First-principles data

Q: What does HSE06 give for CdInAsS in R3m?
A: The calculated minimum direct band gap is 0.848 eV.

Q: What does HSE06 give for Ag3SO4F in P-43m (P = 16 GPa)?
A: The calculated minimum direct band gap is 3.869 eV.

Q: What does LDA give for ScBiSb2Te6 in R3m?
A: The calculated minimum direct band gap is 0.372 eV.

Task: estimate the HSE06 result for La3Au3SbP2H3 in R3 (cell parameters taken from La3Au3SbAs2H3).
Answer: calculated minimum direct band gap 0.860 eV

Task: estimate the HSE06 result for YIn2ScO6 in P1 (on the lattice of La2YScO6).
Answer: calculated minimum direct band gap 3.161 eV

Task: estimate the HSE06 result for cristobalite-type PNO in I212121.
Answer: calculated minimum direct band gap 7.263 eV

Q: What does r2SCAN+D3(BJ)+SOC give for Mg2HgZn2Te5 in R3m?
A: The calculated minimum direct band gap is 0.910 eV.

Q: What does HSE06 give for InAlO3 in R3m (biaxially strained by -3.6% in the (11-20) plane, cell otherwise fixed)?
A: The calculated minimum direct band gap is 4.769 eV.